Compound  Symmetry  System  Functional  Result
thiospinel Rh2NiS4  -  -  DFT-r2SCAN  density 5.75 g/cm³; energy above competing phases -3 meV/atom; cohesive energy 4.50 eV/atom; states at Fermi level 0.50 per eV per atom
BaCrI4  I4/mcm  -  DFT-PBE  density 4.54 g/cm³; cohesive energy 2.87 eV/atom
MoTa2S6  No. 193  -  DFT-PBE  density 5.55 g/cm³; energy above competing phases 13 meV/atom; cohesive energy 5.54 eV/atom; states at Fermi level 0.59 per eV per atom
Fe2NiF7  No. 5  -  r2SCAN+U  density 4.25 g/cm³; energy above competing phases 73 meV/atom
VCsF4  No. 123  -  r2SCAN+U  density 4.23 g/cm³; energy above competing phases 12 meV/atom
VCr2O6  No. 136  -  r2SCAN+U+rVV10  density 4.84 g/cm³; states at Fermi level 0.156 per eV per atom
Cs2GeI4Cl2  No. 139  -  r2SCAN+rVV10  density 4.45 g/cm³; energy above competing phases 53 meV/atom; cohesive energy 2.73 eV/atom
Pb2ZnB2O6  No. 5  NSP calculation  r2SCAN+rVV10  density 7.72 g/cm³; cohesive energy 5.38 eV/atom
KLiMgSe2  I-4m2  -  r2SCAN+rVV10  density 3.09 g/cm³; energy above competing phases -18 meV/atom; cohesive energy 3.42 eV/atom
Mo2Pa2O11  No. 166  -  DFT-r2SCAN  density 4.35 g/cm³; energy above competing phases 14 meV/atom
SnRb2Sb2  No. 72  -  r2SCAN+rVV10  density 4.16 g/cm³; energy above competing phases 20 meV/atom; cohesive energy 2.61 eV/atom
TlHgF2  P4/nmm  -  r2SCAN+rVV10  density 9.69 g/cm³; energy above competing phases 7 meV/atom; cohesive energy 2.84 eV/atom